formula; symmetry; functional; directionally averaged hole effective mass (harmonic mean) [m_e]
Se5S; C2; PBE+rVV10L; 0.290